Calculated properties

PBEsol gives W₂RuNi in I4/mmm, tetragonal an atomic volume of 13.7 Å³ per atom.

r2SCAN gives La₃FeAu in C2/m, monoclinic an atomic volume of 29.1 Å³ per atom.

PBEsol predicts that Mg₄Rh₈Al₃Si in Pm3̄m, cubic has an atomic volume of 13.5 Å³ per atom.

MACE-MPA-0 (machine-learned potential) gives CoNi2Al2 in I4/mmm an atomic volume of 11.6 Å³ per atom.

PBEsol gives KCaSbI₆ in P312, trigonal an atomic volume of 44.4 Å³ per atom.

PBEsol predicts that MgNi2Si2 in I4/mmm has an atomic volume of 13.8 Å³ per atom.

Stillinger-Weber (force field) gives HgZn₄STe₄ in I4̄, tetragonal an atomic volume of 27.5 Å³ per atom.

PET-OMat-S (machine-learned potential) predicts that ordered Ga₀.₄Al₀.₆N in C2/m, monoclinic has an atomic volume of 8.9 Å³ per atom.